* aluminum at the [1-10] tilt Σ11 (113) symmetric coincidence-site-lattice grain boundary in FCC Cu, most stable site, solute coverage of 1 atom per 0.85 nm²: r2SCAN smallest Al-Cu spacing around the Al solute 2.54 Å, Bader charge of the Al solute 1.63 e, Voronoi volume V_V of solute Al 12.4 Å^3